Calculated properties

| Compound | Symmetry | Case | Theory | Remark | Result |
|---|---|---|---|---|---|
| wet-etch step in which aqueous OH⁻ breaks the Ge-O bond of the GeO<sub>2</sub> cluster model Ge(OH)<sub>3</sub>-OGe(OH)<sub>3</sub> | - | no extra explicit waters, [etchant] = 1 mol/L, by an associative mechanism | ωB97M-V/C-PCM//B3LYP-D4 | this method missed its lab check; with so few waters the barrier may be far off | overall free-energy barrier ΔG‡ (25 °C, largest climb from the reactants or any earlier minimum) 31.9 kJ mol⁻¹; common logarithm of the transition-state theory (TST) rate per bond per second in 1 molar etchant at 25 °C 7.2 |
| Ag_Ti defect 0.8 Å beneath the Si/Ti-terminated (210) surface of TiSi | - | unit-cell axes b < c < a | RPBE on rescaled rev-vdW-DF2 geometries | the same calculation in rev-vdW-DF2 missed its lab check on pure metals | substitutional energy of Ag at the Ti site (μ_Ag and μ_Ti from the pure solids) 1.99 eV; ΔE<sub>seg</sub> (this site minus the equivalent site at 5.1 Å depth) -1.22 eV |
| hydroxylated α-Al<sub>2</sub>O<sub>3</sub>(0001) with 15.3 bridging OH per nm² | - | reaction O-H* + InEt3 → O-InEt2* + C2H6 (first ligand exchange), computational cell spanning 1.37 nm^2 | r2SCAN+rVV10 | - | ΔZPE (adsorbed reactants → transition state) -0.11 eV; vibrational zero-point contribution to the saddle-point energy relative to the reactants at infinite separation -0.11 eV; ZPE contribution to the adsorption energy of the intact reactant 0.00 eV; zero-point vibrational energy (ZPVE) correction to the energy of reaction, from separated reactants to separated products 0.03 eV |
| otherwise bare AlN(10-10) | - | reaction GaCl3(g) + NH2* → NH(GaCl2)* + HCl(g) (exchange with a surface group; the two bonds swap partners) at a surface Al atom, neighbouring N site occupied by H, cell area 1.23 nm² | rev-vdW-DF2//r2SCAN+rVV10 | not checked against measurements; the reference surface relaxed to a lower form; the surface rearranged as it relaxed | adsorption energy of the reactant before it reacts (negative values mean binding) -3.46 eV; reaction energy with both reactants and products at infinite separation -1.06 eV |
| uncovered monoclinic ZrO<sub>2</sub> (-111) | - | ligand transfer O* + PCl3 → O-PCl2* + Cl*, which hands Cl to a top Zr atom (originally bonded to 6 O), in-plane supercell area: 1.33 nm2 | r2SCAN+rVV10 | not checked against measurements; other bonds change too | reaction energy from the separated reactants to the product -2.92 eV |
| tetragonal SrTiO3 | I4/mcm | Co on Ti's site, charge -1, spin 2, about C1 symmetry, nucleus: Ti with 6 O at 1.87 to 2.06 Å, 3.88 Å from the atom with the most spin | DD-PBE0 on HSE06 geometries | the ground state is unsure; some of the distortion may be the host's own | Voronoi atomic spin population ρ 0.013 electrons |
| In-Ga-Zn oxide (amorphous, 1:3:6 metal atomic ratio) | - | Ga atom (bonded to 3 O and 1 H; to 4 O without the defect; 1.68 Å from the defect) at an O vacancy holding two H (charge 0; as two H on metals; the missing O was bonded to 2 Ga and 1 Zn; nearest metals Ga at 1.8 Å, Ga at 1.9 Å, Zn at 2.5 Å, Ga at 2.6 Å and Zn at 3.2 Å) | HSE06 on r2SCAN geometries | such values missed their lab check; a learned potential made the glass | NQCC C_Q for Ga-71 21.0 MHz |
| the reaction MoO2(acac)2(g) + 11/2 O2(g) → Mo(s) + 10 CO(g) + 7 H2O(g) | - | acac: acetylacetonate | rev-vdW-DF2 | this method missed its lab check, putting depositions too far uphill | ΔE<sub>el</sub> for the reaction -9.43 eV; reaction Gibbs energy at 200 °C with all gaseous species at partial pressures of 1 bar -17.92 eV; reaction Gibbs energy at 300 °C with all gaseous species at partial pressures of 1 bar -19.55 eV; reaction Gibbs energy at 400 °C with all gaseous species at partial pressures of 1 bar -21.17 eV |
| clean GaN(10-10) | - | surface Ga atom (bonded to 3 N, and to C of the adsorbate; 0.1 Å above the adsorbate-free surface's top heavy atom; one of 2 alike) beside reacted AlEt3 (split into C2H5Al (on Ga and N) and 2 × C2H5 (on Ga)), adsorbate coverage of 1.01 per nm² | r2SCAN on r2SCAN+rVV10 geometries | other products may be lower | Bader effective charge of gallium in the ground state 1.48 e; net Bader charge of the core-ionized gallium atom, core-hole charge included 1.76 e |
| one Nb adatom on free-standing monolayer 1H-MoS<sub>2</sub> with one Mo replaced by Re | - | - | r2SCAN+rVV10 | this method missed its lab check; a lower state that displaces an atom of the sheet isn't counted | E<sub>sheet</sub> + E<sub>free</sub> atom − E<sub>sheet</sub>+atom at the most stable site 4.66 eV; adsorption energy at the most stable site relative to bulk Nb, negative if more stable than the bulk 2.10 eV; relative energy of the deepest site (zero: adatom on pristine sheet) -2.00 eV |
| oxygen-vacancy–selenium complex near the interface of an amorphous Al<sub>2</sub>O<sub>3</sub> film on amorphous InGaZnO<sub>4</sub> | - | depth in a-InGaZnO<sub>4</sub> = 0.2 Å, relative to interface 1 | HSE06 hybrid DFT | one site in one model; a metastable level; the glass itself may hold the carrier; includes a wider rearrangement of the stack; this method missed its lab check | (+1/0) charge transition level above the VBM of amorphous InGaZnO<sub>4</sub> 1.86 eV |
| gaseous RuClBr2 | - | name: dibromochlororuthenium | binary-encounter-Bethe (BEB) theory on G0W0 levels//ωB97X-D3(BJ) | not checked against measurements | σ<sub>max</sub> (total electron-impact ionization) 17.2 Å²; electron energy E<sub>max</sub> at peak ionization cross section 66 eV |
| diamond-cubic Ge | Fd-3m | N on Ge's site next to interstitial O, at the measured lattice, charge 0, spin 1/2, about C1 symmetry, nucleus: Ge with 4 Ge at 2.44 to 2.45 Å, 2.45 Å from the atom with the most spin | PBEsol on HSE06 geometries | - | Voronoi atomic spin population ρ 0.040 electrons |
| Ta<sub>2</sub>N | P-3m1 | free-standing (0001) slab, 0.49 nm thick,, 3-atomic-layer slab, both surfaces Ta-terminated, unrelaxed spacing of 1.26 Å to the subsurface N layer, T = 300 K, transport along [1-100] | PBEsol on rescaled r2SCAN geometries | not checked against measurements | ballistic conductance per unit width for a Fermi level shift of -0.2 eV 5.63 G₀/nm; ballistic conductance per unit width for a Fermi level shift of -0.1 eV 5.40 G₀/nm; ballistic conductance per unit width for a Fermi level shift of +0.1 eV 6.07 G₀/nm; ballistic conductance per unit width for a Fermi level shift of +0.2 eV 6.43 G₀/nm |
| zinc-blende SiGe | F-43m | B–F complex (B<sub>Si</sub>–F<sub>i</sub>), an ordered alloy, charge -1, spin 1/2, about C3v symmetry, nucleus: Ge with 4 Si at 2.39 to 2.40 Å, 3.32 Å from the atom with the most spin, mean of 3 alike | DD-PBE0 on HSE06 geometries | this charge is never the stable one; probably depends on the cell's size; the isotropic part lacks core polarization | isotropic component of the germanium-73 hyperfine tensor -16.2 MHz; b(⁷³Ge) (hyperfine tensor with A∥ = a + 2b) 0.22 MHz |
| amorphous Al<sub>2</sub>O<sub>3</sub> capacitor with Mo(110) electrodes and 6.2 excess O atoms per nm² | - | Mo atom (bonded to 2 O at 2.02 to 2.19 Å and 7 Mo at 2.55 to 3.16 Å; bonded to the added O; in the electrode's outer plane) at interstitial O (1.1 Å outside the electrode's outer plane) in a stack | PBEsol ΔSCF on r2SCAN geometries | atoms' shifts narrowly missed their lab check; one small model of the interface; the stack has a lower, rebuilt form | change in the same atom's Mo 3d binding energy on introducing the defect 0.16 eV; Mo 3d ΔBE, initial-state part (with defect minus without, same atom) 0.19 eV; final-state contribution to the Mo 3d core-level shift relative to the same atom without the defect -0.03 eV |
| decomposition of chemisorbed or physisorbed C<sub>2</sub>H<sub>4</sub> to surface-bound CH<sub>2</sub>CH and H on Hf/N-terminated HfN(100) | - | - | RPBE//rev-vdW-DF2 | - | intrinsic activation energy of the surface step, from the adsorbed reactant 1.15 eV; transition-state energy referenced to the vapour-phase reactant 0.62 eV |
| monoclinic HfO<sub>2</sub> | P2<sub>1</sub>/c | F–Lu complex (F<sub>O</sub>–Lu<sub>Hf</sub>), charge -1, spin 1/2, on the O site with 3 Hf at a mean 2.08 Å, about C1 symmetry, nucleus: O with 4 Hf at 2.12 to 2.29 Å, 2.13 Å from the atom with the most spin | r2SCAN on HSE06 geometries | - | quadrupolar coupling constant χ of oxygen-17 0.33 MHz; Voronoi atomic spin population ρ 0.085 electrons |
| O-site Cl in amorphous In-Zn mixed oxide ([In]:[Zn] = 5:1) | - | average over sites | r2SCAN + transition-state theory | a learned potential made the glass; not checked against measurements; a lower hop is often missed; one hop doesn't show how mobile it is | log10 ν for the lowest-barrier Cl move to another site, ν in s⁻¹, q = +1, at 100 °C -13.8; log10 ν for the lowest-barrier Cl move to another site, ν in s⁻¹, q = +1, at 250 °C -6.1; log10 ν for the lowest-barrier Cl move to another site, ν in s⁻¹, q = +1, at 400 °C -1.9 |
| uncovered (111) face of copper | - | C atom (in a molecule with no bond to the surface; bonded to 2 H and 2 C) of intact adsorbed Si(nPr)Cl3, adsorbate coverage of 1.14 per nm² | RPBE ΔSCF on r2SCAN+rVV10 geometries | not checked against measurements; at best metastable, as a reacted form is lower | core-level C 1s binding-energy shift (relative to C bonded to 2 H and 2 C in gaseous Si(nPr)Cl3, after adding the adsorbate-free surface's work function) -1.27 eV |
| isolated Zn adatom at the A step of stepped Re(0001) (square microfacet) | - | - | transition-state theory on RPBE with r2SCAN+rVV10's prefactor | the same calculation in r2SCAN+rVV10 missed its lab check on barriers; the prefactor is assumed, and may be tenfold off | interlayer mass-transport rate per path, exchange mechanism, downward, at 25 °C 0.0047 s⁻¹; interlayer mass-transport rate per path, exchange mechanism, downward, at 100 °C 4.1 s⁻¹; interlayer mass-transport rate per path, exchange mechanism, downward, at 250 °C 9200 s⁻¹; interlayer mass-transport rate per path, exchange mechanism, downward, at 400 °C 670000 s⁻¹ |
| Si2N2O | Cmc21 | C on N's site next to N on O's site, charge -1, spin 1/2, about C1 symmetry, nucleus: Si with 3 N at 1.62 to 1.76 Å and 1 C at 1.82 Å, 1.82 Å from the atom with the most spin | HSE06 hybrid DFT | - | Voronoi atomic spin population ρ -0.001 electrons; s contribution to the site's PAW-sphere spin magnetisation -0.003 electrons; integrated p spin density inside the atomic PAW sphere -0.008 electrons; d-orbital spin population in the atom's PAW sphere 0.003 electrons |
| cubic Y<sub>2</sub>O<sub>3</sub> | Ia-3 | Cu-for-Y substitution (Cu<sub>Y</sub>), Y site with 6 O ligands, mean bond length 2.28 Å, net spin moment 1 μB when the charge is +1 and 2 μB when it is 0, metastable geometry at charge +1 | DD-r2SCAN | may be a broken-symmetry spin state; the carrier changes its orbital on the way; the host also self-traps holes; such barriers missed their lab check, and real ones can be far lower | E<sub>b</sub> (Marcus), hole capture, q = 0 0.00 eV |
| AlH(CH<sub>3</sub>)<sub>2</sub>* dissociation into Al(CH<sub>3</sub>)<sub>2</sub>* and H* on Al-terminated Al<sub>3</sub>Ta(110) with 5.7 preadsorbed I atoms per nm² | - | periodic surface cell of 1.4 square nanometres | r2SCAN+rVV10//rev-vdW-DF2 | this method puts whole depositions too far uphill; an adsorbed state may be short-lived | energy of reaction with all species adsorbed separately -0.43 eV |